Compound	Space group	Case	Method	Electron effective mass m* [m0]
lead zirconium oxide PbZrO$_{3}$	No. 38	+1% [010] uniaxial strain	PBE	0.36